DFT results

Crystal & Space group & Case & Theory & Remark & Al 2p core-level shift with respect to Al_Ga in the 0 charge state [eV] \\
\hline
InGaZnO$_4$ (IGZO) & #10 & Al dopant on a Ga site paired with an Al dopant on a Zn site (AlGa–AlZn), Ga and Zn ordered in rows, charge +1, atom: Al with 5 O at 1.79 to 2.22 Å, part of the defect & PBEsol ΔSCF on r2SCAN geometries & such values missed their lab check, which had only other elements & 0.59 \\